Calculated properties

With r2SCAN+rVV10, we obtain for Hg2CdSe3 (Imm2) a magnetic moment of 0.00 μB/atom.
With DFT-r2SCAN, we obtain for Ba5K2Sb4 (P-42m, No. 111) a magnetic moment of 0.00 μB/atom.
With DFT-r2SCAN, we obtain for Sn2InAgS6 (I41/amd, No. 141) a magnetic moment of 0.00 μB/atom.
With r2SCAN+rVV10, we obtain for ThRaBr6 (R-3, No. 148) a magnetic moment of 0.00 μB/atom.
Calculations on EuSbO4 (P21/c) with DFT-r2SCAN (remark: the magnetic order is undecided) yield a magnetic moment of 1.00 μB/atom.
With r2SCAN+U, we obtain for VNaCs2F6 (R-3m, No. 166) (remark: the magnetic order is undecided) a magnetic moment of 0.20 μB/atom.
Calculations on Cr2Mn2NiO8 (P-1, No. 2) with DFT-r2SCAN (remark: the magnetic order is undecided) yield a magnetic moment of 0.00 μB/atom.
Calculations on CdBa2As2 (Cmc21, No. 36) with r2SCAN+rVV10 yield a magnetic moment of 0.00 μB/atom.
With DFT-r2SCAN, we obtain for BePd2Zr (Fm-3m, No. 225) a magnetic moment of 0.00 μB/atom.
Calculations on B5SeS4 (P-1, No. 2) with DFT-r2SCAN yield a magnetic moment of 0.00 μB/atom.
With r2SCAN+rVV10, we obtain for ReIrCaO6 (P21, No. 4) a magnetic moment of 0.00 μB/atom.
Calculations on LaMnC2 (Pmc21) with DFT-r2SCAN yield a magnetic moment of 0.59 μB/atom.